Mn3Ir9B4 (space group R3m) | r²SCAN | crystallographic density D_x 16.18 g/cm3 | decomposition energy (negative if stable) 28 meV atom⁻¹ | cohesive energy E_c 6.47 eV/atom | D(E_F) 0.41 per eV per atom
Cr₂SeSI₂ (space group No. 11) | r2SCAN+rVV10 (remark: the magnetic order is undecided) | magnetization M 1.00 μB/atom
ordered NiSb₀.₅P₀.₅ (space group No. 59) | r2SCAN+rVV10 | magnetization M 0.00 μB/atom
CuGaAl2PN5 (space group P1) | HSE06 | calculated minimum direct band gap 3.67 eV | calculated band gap including spin-orbit coupling 3.26 eV
In3C2F (space group P1) | r²SCAN | crystallographic density D_x 5.33 g/cm3 | cohesive energy E_c 4.46 eV/atom | D(E_F) 0.167 per eV per atom
TiP₂Se₆ (space group No. 146) | r2SCANh | calculated minimum direct band gap 2.08 eV | calculated band gap including spin-orbit coupling 1.97 eV | crystallographic density D_x 3.94 g/cm3 | decomposition energy (negative if stable) -45 meV atom⁻¹
CuTiTeO₅ (space group No. 51) | r2SCAN+rVV10 | mean atomic volume 11.7 Å^3/atom
Ni₂InAlO₅ (space group No. 187) | r2SCAN+U | magnetization M 0.00 μB/atom